DD-r²SCAN gives Si on Hf's site next to a vacancy of O in HfZrO4 in Pc (on the O site with 2 Hf + 2 Zr neighbours at a mean 2.19 Å, net spin 1 μB at charge +1 and 0 μB at charge 0, in a metastable form at charge 0) (remark: one charge is never the lowest (negative U); the host also self-traps holes; such values missed their lab check) an emission width at 0 K (hole capture at charge 0) of 0.50 eV.
HSE06 ΔSCF on HSE06+D3(BJ) geometries predicts that a Hf atom (bonded to 6 O at 1.94 to 2.55 Å; 1.9 Å from the defect's centre; 2.4 Å into the amorphous HfO2 from the interface) at an O vacancy (charge 0; 4.2 Å into the amorphous HfO2 from the interface) in a stack of non-crystalline HfO2 on top of a single WSe2 monolayer (remark: atoms' shifts narrowly missed their lab check; one small model of the interface; the frozen core made Hf's shifts 21% too large in test molecules) has a core-level Hf 4f binding-energy shift (relative to the mean line inside the amorphous HfO2 without the defect) of -0.86 eV.
HSE predicts that interstitial In near the a-SiO2/a-InGaZnO4 interface in structure model 2 (site in a-SiO2 at 3.7 Å from interface no. 2, coordinated by 4 O in the +3 state and by 1 O in the +1 state) (remark: one site in one model; includes a wider rearrangement of the stack; not converged with the cell's size; an unsure charge correction; this method missed its lab check) has an effective correlation energy U (charge +2) of -1.16 eV.
r²SCAN molecular dynamics predicts that one impact of a neutral 50 eV Ar atom on amorphous SiO2 with 2.1 OSiMe3 and 2.1 OH per nm² (incident along the normal, on a line that passes 1.65 Å from H 1.5 Å above the top and 0.92 Å from O 1.2 Å below the top, slab at 0 K, depths below the host's highest atom, negative above it) (remark: the slab is thin for this impact; one trajectory, not a mean; a learned potential made the glass) has a depth of the projectile (at 0.8 fs) of -3.97 Å, a depth of the projectile (at 5 fs) of -3.32 Å, a depth of the projectile (at 9.2 fs) of -2.67 Å, a depth of the projectile (at 13.4 fs) of -2.02 Å, a depth of the projectile (at 17.6 fs) of -1.38 Å and a depth of the projectile (at 21.9 fs) of -0.73 Å.
PBE0-D4//rev-vdW-DF2 predicts that solid Mg(C2H12B2N)2(dme) (C2H12B2N has SMILES [BH3-][N+]([BH3-])(C)C) (molecular crystal, space group C2/c, Z = 4 in the primitive cell) (remark: the same calculation in rev-vdW-DF2 missed its lab check on differences between like compounds; melting and decomposition are ignored; this method overstates metal-organics' vapor pressures, on average over tenfold) has a log10 of the vapor pressure in Pa (25 °C) of -2.2, a log10 of the vapor pressure in Pa (150 °C) of 3.2, a log10 of the vapor pressure in Pa (200 °C) of 4.6, a log10 of the vapor pressure in Pa (250 °C) of 5.7 and a sublimation temperature at a vapor pressure of 1 Torr of 389 K.
r²SCAN+rVV10 gives a ferroelectric Pca2_1 HfO2(001) film sandwiched between Hf(0001) electrodes under short-circuit conditions (monodomain layer 8 cation planes thick, abrupt junctions, hcp Hf strained to be commensurate with it, P taken as the difference from cubic fluorite) (remark: this method missed its lab check; the electrode is strained by up to 5.6%; includes any change in the interface's bonding) a change in the electron barrier on polarization switching (pointing away from the electrode minus toward it) of -0.62 eV and an effective screening length of -0.045 Å.
r²SCAN predicts that an O vacancy with added H near the interface of HfO2/SiO2 on Si(001) (model 2) (0.0 Å into the Si from interface 1, the upper (001) face of Si against SiO2) (remark: one site in one model; a metastable level in HSE06; the same calculation in HSE06 missed its lab check) has a transition level above valence band of Si (+1/0) of 0.65 eV and a transition level above valence band of Si (0/-1) of 0.56 eV.
harmonic transition-state theory on r²SCAN+rVV10//rev-vdW-DF2 predicts that the decomposition of SiH2Cl2* to SiHCl2* + H* over silicon-terminated tetragonal WSi2(112) with preadsorbed chlorine (8.0 atoms/nm²) (periodic surface cell of 1.24 square nanometres) (remark: the same calculation in rev-vdW-DF2 missed its lab check on clean surfaces' barriers; the layer has a lower arrangement that the search missed; the surface itself rearranges; counts from the reactant's rearranged layer; the top may be too high, as its layer is in a higher form than the reactant's; may include a further rebuilding of the surface) has a log10 of the reaction probability per collision from the gas (300 °C, if the layer doesn't block it) of -21.6.
r²SCAN+rVV10 on rev-vdW-DF2 geometries gives an ordered monolayer of the carboxylic acid C5H10O2 (R-COOH → RCOO* + H*, R = butyl, H* on a surface anion) on uncoated RuO2(110) substrate (surface density 5.1 molecules per nm², 2 in each cell) (remark: this kind of calculation missed its lab check; r2SCAN+rVV10's magnetism here may be an artefact; such changes were mostly too negative; not every molecule is bonded to the surface; protons moved, so the layer isn't quite the equation's product; without spin, though the layer may be magnetic) a change in work function on coating of -1.26 eV.
r²SCAN+rVV10 gives a gain peak (mostly the Si-H stretch of SiH bonded to three Si; the 3rd highest in wavenumber of 3 such) in the infrared difference spectrum (after less before, reacting groups only, field normal to the surface, 20 cm-1 line width) of the step Si-H* + Ir(acac)3 → Si-Ir(acac)2* + Hacac on dimerized Si(100) slab (2×1 reconstruction, one terminal H per dimer atom) (slab model with a cell area of 1.2 nm²) (remark: not checked against measurements; the product may have lower forms) an infrared intensity gained (per cell, as that of one line of the same height) of 12 km/mol.
HSE06 ΔSCF on r²SCAN geometries predicts that an O atom (neighbours In at 2.04 Å (which has 6 O), In at 2.07 Å (5 O), In at 2.12 Å (6 O); 2.58 Å from the defect) at an O vacancy (charge 0; the missing O was bonded to 3 In and 1 Ga; nearest metals Ga at 1.6 Å, In at 2.0 Å, In at 2.6 Å, In at 2.6 Å and In at 3.6 Å) in amorphous oxide with a metal composition of In:Ga:Zn = 3:2:1 (remark: not checked against measurements; a learned potential made the glass) has a core-level O 1s binding-energy shift (relative to its element's mean in the defect-free film) of -0.22 eV.
PBE0-D4//rev-vdW-DF2 gives the sublimation Ga3(CH2SiMe3)6(N3)3(s) → Ga3(CH2SiMe3)6(N3)3(g) (CH2SiMe3 has SMILES C[Si](C)(C)[CH2-]) (molecular crystal, space group P-1, 2 formula units per primitive cell) (remark: the same calculation in rev-vdW-DF2 missed its lab check on differences between like compounds) a static sublimation energy (no vibrations) of 158.1 kJ/mol, a sublimation enthalpy at 298 K (estimated as the static energy minus 2RT) of 153.1 kJ/mol and a D4 dispersion part of the static sublimation energy of 186.2 kJ/mol.